| Formula | Symmetry | System | Theory | Remark | Result |
|---|---|---|---|---|---|
| free-standing (111) slab of polar orthorhombic (Pca21) ZrO2 with 5 cation layers | - | c as the polar axis, negative surface decorated with H⁺ and positive surface with OH⁻, 1 of each per 1×2 cell of area 92 Å² | r2SCAN+rVV10 | not checked against measurements | average M–OH distance for OH bridging 2 metal centers on the P+ side 2.28 Å; average Bader charge qB of OH bridging 2 cations on the positively polarised face -0.70 e |
| clean m-HfO2(-111) | - | reaction Hf* + 2 GaCl3(g) → [2 Ga in Hf's place, with 2 Cl adsorbed]* + HfCl4(g) at a top Hf atom (originally bonded to 6 O), in-plane supercell area: 1.31 nm2 | RPBE//r2SCAN+rVV10 | not checked against measurements | energy of reaction for the conversion 0.27 eV |
| gas-phase reaction Ti(CF3)Cl3 → TiCl3 + CF3 | - | - | a collision-limit estimate on r2SCAN-D4//PBE0-D3(BJ) | not checked against measurements | upper limit of log10 k∞ (k∞ in s⁻¹) at 200 °C -3.4; upper limit of log10 k∞ (k∞ in s⁻¹) at 300 °C 0.5; upper limit of log10 k∞ (k∞ in s⁻¹) at 400 °C 3.3 |
| reaction IrCp(CO)2* → Ir(CO)2* + (Cp)* on Ir(211) | - | - | harmonic transition-state theory on rev-vdW-DF2 | this method missed its lab check on barriers; the barrier may be too low, as DFT didn't follow the whole path; it probably has a faster way to split; an earlier saddle may be higher | log10 of the reverse rate coefficient in s⁻¹ per surface site at 300 °C, for unit coverages of the reacting species 5.7; log10 of the reactive sticking coefficient at 300 °C 0.0 |
| O-vacancy defect in a-In-Ga-Zn-O of metal composition In:Ga:Zn = 2:3:1 (atomic) | - | averaged over samples | DD-PBE0 | a learned potential made the glass; not checked against measurements | long-range migration barrier from the lowest-energy site, charge state +2 1.58 eV |
| amorphous indium zinc oxide with an atomic In:Zn ratio of 1:3 | - | Zn atom (bonded to 4 O; 3.27 Å from the defect) at interstitial H (charge +1; as a hydroxyl; nearest metals Zn at 2.3 Å, In at 2.5 Å, Zn at 2.7 Å, Zn at 2.7 Å and Zn at 2.8 Å) | DFT-r2SCAN | not checked against measurements; a learned potential made the glass; includes a lasting rearrangement of the glass; without the cell's charged background, about 0.2 eV higher per unit of positive charge; with the core hole its sign may differ | initial-state Zn 1s core-level binding energy shift relative to the Zn average in the defect-free film -0.11 eV; ΔEB(Zn 1s, initial state) with respect to the same site in the defect-free cell 0.00 eV |
| reaction MoF6* + SiH3* → MoF5* + SiH3F* on Si-terminated hexagonal MoSi2(10-11) | - | - | r2SCAN+rVV10//rev-vdW-DF2 | this method puts whole depositions too far uphill; the surface itself rearranges | reaction energy at infinite separation of the adsorbed species -0.09 eV |
| surface step SiH3Cl(ads) → SiH3(ads) + Cl(ads) on CsCl-structured RuSi(110) with mixed Ru/Si termination | - | - | rev-vdW-DF2 | not checked against measurements | reaction energy at infinite separation of the adsorbed species 0.34 eV |
| a-Al2O3 (7.2 OH/nm²) | - | reaction O-H* + MoO2Cl2 → O-MoO2Cl* + HCl at a full inhibitor layer of hexafluoroacetylacetone (enol) (bound by Hhfac + OH* → C5HO2F6* + H2O; 2.7 per nm²), 1.11 nm² periodic slab model | ωB97M-V//r2SCAN+rVV10 | not checked against measurements; one patch of a glass that a learned potential made; the slab has a lower form | energy of the transition state with respect to the separated reactants 0.67 eV; activation energy Ea referenced to the adsorbed state 1.14 eV; reaction energy from the separated reactants to the adsorbed products 0.05 eV; overall energy change of reaction from isolated reactants to isolated products 0.16 eV |
| bare Mo(110) | - | reaction [C2H5O]* + Mo(PhEt)2 → [C2H5O]Mo(PhEt)* + PhEt (Mo(PhEt)2 = bis(ethylbenzene)molybdenum) at a full inhibitor layer of ethanol (bound by EtOH → C2H5O* + ½ H2; 5.9 per nm²), less one molecule per cell,, 1.54 nm² cell | optB88-vdW//r2SCAN+rVV10 | not checked against measurements; from a constrained structure, not a true saddle; the reference layer relaxed to a lower form | energy of the transition state with respect to the separated reactants 1.83 eV; activation energy Ea referenced to the adsorbed state 2.75 eV |
| β-Si3N4 | P63/m | C on Si's site next to a vacancy of Si, charge 0, spin 1, about C1 symmetry, nucleus: N with 2 Si at 1.70 to 1.72 Å, with the most spin | DFT-HSE06 | the ground state is unsure | l = 1 component of the spin population in the atom's PAW sphere 0.498 electrons |
| H + Sc system (two neutral atoms in free space) | - | lowest-energy state found, μ > 0 for Sc(δ+) polarity | scalar-relativistic r2SCAN | - | dipole moment μ at an interatomic distance of 1.2 Å 0.99 D; dipole moment μ at an interatomic distance of 1.3 Å 0.98 D; dipole moment μ at an interatomic distance of 1.4 Å 1.81 D |
| shorted FeCAP made of (001)-oriented Pca21 HfO2 and (0001)-oriented, tungsten-terminated WN electrodes | - | tFE = 8 cation layers, WN (NiAs type) strained to the FE, abrupt interfaces, single domain, P referenced to Fm-3m fluorite | TASK on r2SCAN+rVV10 geometries | the same calculation in r2SCAN+rVV10 missed its lab check; the electrode is strained by up to 6.7%; includes any change in the interface's bonding | n-type Schottky barrier for P away from the electrode relative to P toward it -0.47 eV |
| a-SiO2 (4.1 OH/nm²) | - | reaction [C2H2N3]* + Mo(CO)6 → [C2H2N3]Mo(CO)5* + CO at a full inhibitor layer of 1,2,4-triazole (bound by triazole + OH* → C2H2N3* + H2O; 3.4 per nm²), supercell area 1.45 nm², p_gas = 10 Pa | transition-state theory on r2SCAN+rVV10 | not checked against measurements; an unconfirmed saddle; one patch of a glass that a learned potential made; the slab has a lower form; with estimated vibrations | log10 of the net rate per site in s⁻¹ at 150 °C, ignoring competing reactions -9.9; log10 of the net rate per site in s⁻¹ at 250 °C, ignoring competing reactions -7.9; log10 of the net rate per site in s⁻¹ at 350 °C, ignoring competing reactions -6.5 |
| diamond cubic Si | - | nitrogen–bismuth complex (N_i–Bi_Si), charge +1, Cs symmetry, local vibrational mode: the 3rd highest of 3, mostly of atoms other than the defect's N | PBEsol at r2SCAN's lattice | - | harmonic frequency calculated in the 64-atom host supercell with one k-point 538 cm-1 |
| decomposition of adsorbed CCCHCHCCC to adsorbed CCHCHCC and adsorbed C2 on the Ru(0001) surface | - | - | r2SCAN+rVV10//rev-vdW-DF2 | not checked against measurements | reaction energy at infinite separation of the adsorbed species -0.19 eV |
| β-Ga2O3 (C2/m) with Si on 4.17% of the Ga sites (1.6×10²¹ cm⁻³) | - | periodic array of neutral dopants, site beside 4 O, at the undoped r2SCAN lattice, site symmetry m, no spin-orbit coupling | DFT-r2SCAN | not checked against measurements | penetration of the Fermi level into the conduction band of the impurity-free host with as many electrons in a uniform positive background 1.364 eV |
| SiC | F-43m | negative Frank partial dislocation, 1/3⟨111⟩ partial dislocation, line along ⟨110⟩, fault in the (111) plane, core configuration of lowest energy found, periodic dipoles with 13 Å between cores | DFT-r2SCAN | not checked against measurements | coefficient of ln(R/rc) in the elastic energy per unit length 0.790 eV/Å; excess volume per unit length, mean of the C and Si cores 2.7 Å³/Å |
| amorphous oxide with a metal composition of In:Ga:Zn = 5:1:3 | - | In atom (with a share of the trapped electrons; neighbours O at 2.08, 2.10 and 2.20 Å; nearest metal Zn at 2.64 Å; 3.13 Å from the defect) at interstitial H (charge -1; as a hydroxyl; nearest metals Ga at 2.4 Å, Ga at 2.5 Å, In at 2.6 Å, Zn at 3.0 Å and In at 3.1 Å) | DFT-r2SCAN | not checked against measurements; a learned potential made the glass; it may ionize in a larger cell; metals trap two of the electrons, and in HSE06 such forms are almost never as stable as charge +1; includes a lasting rearrangement of the glass; without the cell's charged background, about 0.2 eV higher per unit of positive charge; with the core hole its sign may differ | initial-state In 1s core-level binding energy shift relative to the In average in the defect-free film 0.01 eV; ΔEB(In 1s, initial state) with respect to the same site in the defect-free cell 0.09 eV |
| an interstitial N2 molecule in amorphous In-Zn oxide (In:Zn = 2:1) | - | charge 0, as an N2 molecule, with N bonded to no metal, and N bonded to no metal | DFT-r2SCAN | a learned potential made the glass | bond distance R_N–N 1.092 Å; highest harmonic wavenumber of the defect with the host atoms frozen 2401 cm-1; mean q_Bader of that N -0.06 e |
| Hf | P63/mmc | antimony on a hafnium site at an I2-type (0001) stacking fault | DFT-r2SCAN | this method missed its lab check | change in fault energy per 1% of sites, estimated for a dilute random solid solution -31.6 mJ/m² |
| inward diffusion of N at the Si-terminated ZrSi2(021) surface | - | axes c < a < b, 1.6 N atoms/nm², from its most stable site on the surface to that up to 2.58 Å deep | BEEF-vdW + harmonic transition-state theory on rescaled rev-vdW-DF2 geometries and vibrations | not checked against measurements | decadic logarithm of the 200 °C rate coefficient in s⁻¹ -2.0; decadic logarithm of the 300 °C rate coefficient in s⁻¹ 0.6; decadic logarithm of the 400 °C rate coefficient in s⁻¹ 2.4 |
| amorphous oxide with a metal composition of In:Ga:Zn = 10:1:1 | - | O atom (bonded to 3 In and 1 Zn; 3.81 Å from the defect) at interstitial H (charge -1; as a hydroxyl; nearest metals In at 2.4 Å, In at 2.5 Å, In at 2.6 Å, In at 2.9 Å and In at 3.1 Å) | DFT-r2SCAN | such values missed their lab check; a learned potential made the glass; it may ionize in a larger cell; metals trap two of the electrons, and in HSE06 such forms are almost never as stable as charge +1 | ¹⁷O QCC (C_Q) 1.33 MHz; η (EFG) 0.66 |
| bare Pd(111) | - | Cl atom (bonded to 3 Pd of the surface) of the adsorbed product of the step MoO2Cl2 → MoO2Cl* + Cl*, coverage 0.95 per nm² | PBEsol ΔSCF on r2SCAN+rVV10 geometries | its lab check passed, but had no case like this; the product may have lower forms | Cl 2p3/2 binding energy (referenced to the Fermi level, calibrated to one measured line) 198.10 eV |